[RPBE] N interstitial diffusion within the plane of the Σ5 (310)[001] symmetric tilt GB in CsCl-type IrAl (remark: not checked against measurements): migration barrier in the easiest direction minus the bulk's, plus the segregation energy = -2.21 eV